According to HSE06 on r2SCAN+rVV10 geometries, Hf0.5Zr0.5O2, tetragonal, S.G. P42/nmc, cation sites 12.5% Sc and 12.5% Ta (no applied stress, one SQS realization with cell contents Hf12Zr12Sc4Ta4O64) (remark: not checked against measurements) has a ΔE_HOMO relative to the polar Pca2_1 phase, aligned at the anions of -0.17 eV and a conduction band minimum relative to that of the polar Pca21 phase (aligned at the anions) of 0.17 eV. At the HSE06 on r2SCAN+rVV10 geometries level, Al-doped tetragonal (P42/nmc) HfO2 with Al on 12.5% of cation sites and compensating vacancies on 3.12% of O sites (no applied stress, one SQS realization with cell contents Hf28Al4O62) (remark: not checked against measurements; a more distorted form of the stress-free polar phase is lower; the tetragonal cell is distorted, and is tetragonal only on average) shows a ΔE_HOMO relative to the polar Pca2_1 phase, aligned at the anions of 0.06 eV and a conduction band minimum relative to that of the polar Pca21 phase (aligned at the anions) of 0.44 eV. According to HSE06 on r2SCAN+rVV10 geometries, HfO2, tetragonal, S.G. P42/nmc, cation sites 6.25% La and 6.25% Ta (no applied stress, one SQS realization with cell contents Hf28La2Ta2O64) (remark: not checked against measurements; the tetragonal cell is distorted, and is tetragonal only on average) has a ΔE_HOMO relative to the polar Pca2_1 phase, aligned at the anions of -0.09 eV and a conduction band minimum relative to that of the polar Pca21 phase (aligned at the anions) of 0.06 eV. At the HSE06 on r2SCAN+rVV10 geometries level, Pbcn-phase HfO2 with Co substituting 3.12% of the cations, compensated by O vacancies at 1.56% of O sites (no applied stress, one SQS realization with cell contents Hf31CoO63) (remark: not checked against measurements) shows a ΔE_HOMO relative to the polar Pca2_1 phase, aligned at the anions of 0.26 eV and a conduction band minimum relative to that of the polar Pca21 phase (aligned at the anions) of -0.04 eV. According to HSE06 on r2SCAN+rVV10 geometries, the nonpolar orthorhombic Pbcn polymorph of HfO2 at cation fractions of 3.12% Al and 3.12% Ta (no applied stress, one SQS realization with cell contents Hf30AlTaO64) (remark: not checked against measurements) has a ΔE_HOMO relative to the polar Pca2_1 phase, aligned at the anions of -0.31 eV and a conduction band minimum relative to that of the polar Pca21 phase (aligned at the anions) of 0.24 eV. At the HSE06 on r2SCAN+rVV10 geometries level, orthorhombic antipolar Hf0.5Zr0.5O2 (space group No. 61, Pbca) containing silicon on 3.12% of its cation sites (no applied stress, one SQS realization with cell contents Zr16Hf15SiO64) (remark: not checked against measurements) shows a ΔE_HOMO relative to the polar Pca2_1 phase, aligned at the anions of 0.03 eV and a conduction band minimum relative to that of the polar Pca21 phase (aligned at the anions) of -0.19 eV. According to HSE06 on r2SCAN+rVV10 geometries, antipolar orthorhombic Pbca HfO2 with an iron cation fraction of 18.8% and a compensating oxygen-vacancy concentration of 4.69% of O sites (no applied stress, one SQS realization with cell contents Hf26Fe6O61) (remark: not checked against measurements) has a ΔE_HOMO relative to the polar Pca2_1 phase, aligned at the anions of 0.11 eV and a conduction band minimum relative to that of the polar Pca21 phase (aligned at the anions) of 0.14 eV. According to HSE06 on r2SCAN+rVV10 geometries, lanthanum and yttrium co-doped monoclinic ZrO2 (P21/c) on 3.12% and 3.12% of cation sites respectively, with 1.56% of O sites vacant for charge compensation (no applied stress, one SQS realization with cell contents Zr30LaYO63) (remark: not checked against measurements) has a ΔE_HOMO relative to the polar Pca2_1 phase, aligned at the anions of 0.00 eV and a conduction band minimum relative to that of the polar Pca21 phase (aligned at the anions) of 0.07 eV. According to HSE06 on r2SCAN+rVV10 geometries, tetragonal (P42/nmc) Hf0.5Zr0.5O2 with In on 18.8% of the cation sites and compensating vacancies on 4.69% of the O sites (stress-free, one quasi-random Hf13Zr13In6O61 cell) (remark: not checked against measurements; the polar phase is strongly distorted; a more distorted form of the stress-free polar phase is lower; the tetragonal cell is distorted, and is tetragonal only on average; nearer to cubic than to tetragonal) has a ΔE_HOMO relative to the polar Pca2_1 phase, aligned at the anions of -0.08 eV and a conduction band minimum relative to that of the polar Pca21 phase (aligned at the anions) of -0.09 eV. According to HSE06 on r2SCAN+rVV10 geometries, orthorhombic antipolar Hf0.5Zr0.5O2 (space group No. 61, Pbca) containing cerium on 6.25% of its cation sites (no applied stress, one SQS realization with cell contents Hf15Zr15Ce2O64) (remark: not checked against measurements) has a ΔE_HOMO relative to the polar Pca2_1 phase, aligned at the anions of -0.11 eV and a conduction band minimum relative to that of the polar Pca21 phase (aligned at the anions) of 0.02 eV. At the HSE06 on r2SCAN+rVV10 geometries level, Mn-doped monoclinic ZrO2 (P21/c) with Mn on 9.38% of cation sites and charge-compensating vacancies on 4.69% of O sites (no applied stress, one SQS realization with cell contents Zr29Mn3O61) (remark: not checked against measurements; a more distorted form of the stress-free polar phase is lower) shows a ΔE_HOMO relative to the polar Pca2_1 phase, aligned at the anions of -0.02 eV and a conduction band minimum relative to that of the polar Pca21 phase (aligned at the anions) of -0.25 eV. According to HSE06 on r2SCAN+rVV10 geometries, antipolar orthorhombic (Pbca) Hf0.5Zr0.5O2 with In on 3.12% of the cation sites and Ta on 3.12% of the cation sites (stress-free, one quasi-random Hf15Zr15InTaO64 cell) (remark: not checked against measurements) has a ΔE_HOMO relative to the polar Pca2_1 phase, aligned at the anions of -0.12 eV and a conduction band minimum relative to that of the polar Pca21 phase (aligned at the anions) of -0.11 eV. According to HSE06 on r2SCAN+rVV10 geometries, antipolar orthorhombic (Pbca) ZrO2 with Ga on 12.5% of the cation sites and compensating vacancies on 3.12% of the O sites (stress-free, one quasi-random Zr28Ga4O62 cell) (remark: not checked against measurements; the polar phase is strongly distorted) has a ΔE_HOMO relative to the polar Pca2_1 phase, aligned at the anions of 0.02 eV and a conduction band minimum relative to that of the polar Pca21 phase (aligned at the anions) of -0.14 eV. According to HSE06 on r2SCAN+rVV10 geometries, HfO2, tetragonal, S.G. P42/nmc, cation sites 6.25% Al and 6.25% Nb (no applied stress, one SQS realization with cell contents Hf28Al2Nb2O64) (remark: not checked against measurements; the tetragonal cell is distorted, and is tetragonal only on average) has a ΔE_HOMO relative to the polar Pca2_1 phase, aligned at the anions of -0.17 eV and a conduction band minimum relative to that of the polar Pca21 phase (aligned at the anions) of -0.14 eV. At the HSE06 on r2SCAN+rVV10 geometries level, co-substituted antipolar Pbca-HfO2 with Nb at a cation fraction of 12.5% and N at an anion fraction of 6.25% (no applied stress, one SQS realization with cell contents Hf28Nb4O60N4) (remark: not checked against measurements) shows a ΔE_HOMO relative to the polar Pca2_1 phase, aligned at the anions of 0.07 eV and a conduction band minimum relative to that of the polar Pca21 phase (aligned at the anions) of -0.11 eV. At the HSE06 on r2SCAN+rVV10 geometries level, non-polar orthorhombic (Pbcn) Hf0.5Zr0.5O2 with Lu on 12.5% of the cation sites and Nb on 12.5% of the cation sites (stress-free, one quasi-random Hf12Zr12Lu4Nb4O64 cell) (remark: not checked against measurements) shows a ΔE_HOMO relative to the polar Pca2_1 phase, aligned at the anions of -0.34 eV and a conduction band minimum relative to that of the polar Pca21 phase (aligned at the anions) of 0.28 eV. According to HSE06 on r2SCAN+rVV10 geometries, ZrO2 (tetragonal, P42/nmc) with [Y] = 6.25% of cation sites, compensating [V_O] = 1.56% of O sites and the dopants filling consecutive cation planes normal to the FE-phase b axis one by one (σ = 0, Zr30Y2O63 supercell) (remark: not checked against measurements) has a ΔE_HOMO relative to the polar Pca2_1 phase, aligned at the anions of -0.07 eV and a conduction band minimum relative to that of the polar Pca21 phase (aligned at the anions) of 0.60 eV. At the HSE06 on r2SCAN+rVV10 geometries level, Pbcn-phase HfO2 with Sr substituting 3.12% of the cations, compensated by O vacancies at 1.56% of O sites (no applied stress, one SQS realization with cell contents Hf31SrO63) (remark: not checked against measurements) shows a ΔE_HOMO relative to the polar Pca2_1 phase, aligned at the anions of -0.24 eV and a conduction band minimum relative to that of the polar Pca21 phase (aligned at the anions) of -0.22 eV. At the HSE06 on r2SCAN+rVV10 geometries level, antipolar orthorhombic Pbca ZrO2 with a lanthanum cation fraction of 12.5% and a compensating oxygen-vacancy concentration of 3.12% of O sites (no applied stress, one SQS realization with cell contents Zr28La4O62) (remark: not checked against measurements; the polar phase is strongly distorted) shows a ΔE_HOMO relative to the polar Pca2_1 phase, aligned at the anions of -0.01 eV and a conduction band minimum relative to that of the polar Pca21 phase (aligned at the anions) of -0.02 eV. At the HSE06 on r2SCAN+rVV10 geometries level, Ce-doped t-HfO2 (P42/nmc) at 12.5% of cation sites, with dopants filling successive neighbouring cation planes perpendicular to the polar-phase c axis (σ = 0, Hf28Ce4O64 supercell) (remark: not checked against measurements; the tetragonal cell is distorted, and is tetragonal only on average) shows a ΔE_HOMO relative to the polar Pca2_1 phase, aligned at the anions of -0.09 eV and a conduction band minimum relative to that of the polar Pca21 phase (aligned at the anions) of -0.19 eV. At the HSE06 on r2SCAN+rVV10 geometries level, tetragonal (P42/nmc) ZrO2 with Sr on 6.25% of the cation sites and compensating vacancies on 3.12% of the O sites (stress-free, one quasi-random Zr30Sr2O62 cell) (remark: not checked against measurements) shows a ΔE_HOMO relative to the polar Pca2_1 phase, aligned at the anions of -0.11 eV and a conduction band minimum relative to that of the polar Pca21 phase (aligned at the anions) of 0.53 eV. At the HSE06 on r2SCAN+rVV10 geometries level, Te-doped orthorhombic Pbcn Hf0.5Zr0.5O2 with 3.12% of cation sites doped (no applied stress, one SQS realization with cell contents Zr16Hf15TeO64) (remark: not checked against measurements) shows a ΔE_HOMO relative to the polar Pca2_1 phase, aligned at the anions of 0.01 eV and a conduction band minimum relative to that of the polar Pca21 phase (aligned at the anions) of 0.07 eV. At the HSE06 on r2SCAN+rVV10 geometries level, t-phase (P42/nmc) ZrO2 with La dopants on 6.25% of cation sites and both compensating (1.56%) and uncompensated (1.56%) vacancies on the O sublattice (no applied stress, one SQS realization with cell contents Zr30La2O62) (remark: not checked against measurements) shows a ΔE_HOMO relative to the polar Pca2_1 phase, aligned at the anions of -0.51 eV and a conduction band minimum relative to that of the polar Pca21 phase (aligned at the anions) of 0.54 eV. At the HSE06 on r2SCAN+rVV10 geometries level, lanthanum and gallium co-doped monoclinic ZrO2 (P21/c) on 3.12% and 3.12% of cation sites respectively, with 1.56% of O sites vacant for charge compensation (no applied stress, one SQS realization with cell contents Zr30LaGaO63) (remark: not checked against measurements) shows a ΔE_HOMO relative to the polar Pca2_1 phase, aligned at the anions of 0.04 eV and a conduction band minimum relative to that of the polar Pca21 phase (aligned at the anions) of -0.10 eV. At the HSE06 on r2SCAN+rVV10 geometries level, monoclinic (P21/c) Hf0.5Zr0.5O2 with Sm on 6.25% of the cation sites and compensating vacancies on 1.56% of the O sites (stress-free, one quasi-random Hf15Zr15Sm2O63 cell) (remark: not checked against measurements; 4f levels left out) shows a ΔE_HOMO relative to the polar Pca2_1 phase, aligned at the anions of 0.05 eV and a conduction band minimum relative to that of the polar Pca21 phase (aligned at the anions) of 0.53 eV. According to HSE06 on r2SCAN+rVV10 geometries, orthorhombic antipolar HfO2 (space group No. 61, Pbca) containing cerium on 18.8% of its cation sites (no applied stress, one SQS realization with cell contents Hf26Ce6O64) (remark: not checked against measurements) has a ΔE_HOMO relative to the polar Pca2_1 phase, aligned at the anions of -0.09 eV and a conduction band minimum relative to that of the polar Pca21 phase (aligned at the anions) of 0.01 eV. According to HSE06 on r2SCAN+rVV10 geometries, tetragonal (P42/nmc) HfO2 with Gd on 6.25% of the cation sites, Si on 3.12% of the cation sites and compensating vacancies on 1.56% of the O sites (stress-free, one quasi-random Hf29Gd2SiO63 cell) (remark: not checked against measurements; the tetragonal cell is distorted, and is tetragonal only on average; 4f levels left out) has a ΔE_HOMO relative to the polar Pca2_1 phase, aligned at the anions of -0.08 eV and a conduction band minimum relative to that of the polar Pca21 phase (aligned at the anions) of 0.31 eV. At the HSE06 on r2SCAN+rVV10 geometries level, monoclinic (P21/c) ZrO2 with Sn on 3.12% of the cation sites (stress-free, one quasi-random Zr31SnO64 cell) (remark: not checked against measurements) shows a ΔE_HOMO relative to the polar Pca2_1 phase, aligned at the anions of 0.01 eV and a conduction band minimum relative to that of the polar Pca21 phase (aligned at the anions) of -0.21 eV. At the HSE06 on r2SCAN+rVV10 geometries level, aluminum and yttrium co-doped monoclinic Hf0.5Zr0.5O2 (P21/c) on 6.25% and 6.25% of cation sites respectively, with 3.12% of O sites vacant for charge compensation (no applied stress, one SQS realization with cell contents Hf14Zr14Al2Y2O62) (remark: not checked against measurements) shows a ΔE_HOMO relative to the polar Pca2_1 phase, aligned at the anions of 0.08 eV and a conduction band minimum relative to that of the polar Pca21 phase (aligned at the anions) of 0.22 eV. According to HSE06 on r2SCAN+rVV10 geometries, La-doped tetragonal (P42/nmc) Hf0.5Zr0.5O2 with La on 12.5% of cation sites and compensating vacancies on 3.12% of O sites (no applied stress, one SQS realization with cell contents Hf14Zr14La4O62) (remark: not checked against measurements; the tetragonal cell is distorted, and is tetragonal only on average) has a ΔE_HOMO relative to the polar Pca2_1 phase, aligned at the anions of -0.03 eV and a conduction band minimum relative to that of the polar Pca21 phase (aligned at the anions) of 0.13 eV. At the HSE06 on r2SCAN+rVV10 geometries level, Be-doped monoclinic ZrO2 (P21/c) with Be on 9.38% of cation sites and charge-compensating vacancies on 4.69% of O sites (no applied stress, one SQS realization with cell contents Zr29Be3O61) (remark: not checked against measurements; a more distorted form of the stress-free polar phase is lower) shows a ΔE_HOMO relative to the polar Pca2_1 phase, aligned at the anions of 0.01 eV and a conduction band minimum relative to that of the polar Pca21 phase (aligned at the anions) of -0.23 eV. At the HSE06 on r2SCAN+rVV10 geometries level, P21/c monoclinic ZrO2 with cation-site Ga (12.5%) and anion-site F (6.25%) (no applied stress, one SQS realization with cell contents Zr28Ga4O60F4) (remark: not checked against measurements) shows a ΔE_HOMO relative to the polar Pca2_1 phase, aligned at the anions of -0.03 eV and a conduction band minimum relative to that of the polar Pca21 phase (aligned at the anions) of -0.23 eV.